amorphous InGaZnO4, O atom (neighbours Zn at 1.96 Å (which has 4 O), In at 2.10 Å (6 O), In at 2.11 Å (6 O), Zn at 2.25 Å (5 O)), defect-free, quenched sample 8, 1 eV broadening, energy scale calibrated to ZnO's measured peak; r2SCAN with half a core hole (remark: not checked against measurements; a learned potential made the glass); absolute height of the 1st of 4 peaks in the oxygen K-edge absorption spectrum 1.02 Mb; absolute height of the 2nd of 4 peaks in the oxygen K-edge absorption spectrum 0.82 Mb; σ_abs at the 3rd of 4 O K-edge peaks 0.79 Mb; oxygen K-edge X-ray absorption cross section at peak 4 of 4 0.54 Mb
aluminum nitride, interstitial Zn (Zn_i), +2 charge state, excluding phonon scattering by free carriers, isotropic average; HSE06 (partly with r2SCAN force constants) + T-matrix and Boltzmann transport (remark: the same calculation in r2SCAN missed its lab check on dopants that give free carriers; the defect's scattering is probably a little low); k_L (300 K, defect conc. 1e17 cm⁻³) 339 W/(m K); κ_ph (T = 300 K, n_def = 1 × 10¹⁸ cm⁻³) 326 W/(m K); κ_L at 300 K with 1 × 10¹⁹ defects/cm³ 259 W/(m K); lattice heat conductivity for 1 × 10²⁰ defects per cubic centimetre at 300 K 120 W/(m K); κ_L at 300 K with 1 × 10²¹ defects/cm³ 38.4 W/(m K)
chd adsorbed on Mo(110) precovered with 10.7 H per nm², 1.12 nm² cell, chd: 1,3-cyclohexadiene; RPBE//rev-vdW-DF2 (remark: the same calculation in rev-vdW-DF2 missed its lab check on clean surfaces); adsorption energy ΔE_ads (exothermic negative) -0.56 eV; change in E_ads with respect to the pristine surface (positive = less strongly bound) 0.44 eV
(0001) surface of β-Si3N4 with 6.0 OH and 6.0 NH groups per square nanometre, reaction C4H12NSi* + H2 → C4H13NSi + H* at a full inhibitor layer of bis(dimethylamino)dimethylsilane (bound by SiMe2(NMe2)2 + H* → SiC4H12N* + C2H7N; 2.0 per nm²), lateral cell area: 1.50 nm²; HSE06-D3(BJ)//r2SCAN+rVV10 (remark: r2SCAN+rVV10 missed its lab check on layers' densities and losses; the slab has a lower form); activation barrier relative to the adsorbed state 2.59 eV; transition-state level, with the zero of energy at the separated reactants 2.54 eV; adsorbed-product state energy with respect to the isolated reactants 1.02 eV; E(separated products) − E(separated reactants) 1.64 eV; by-product desorption energy 0.62 eV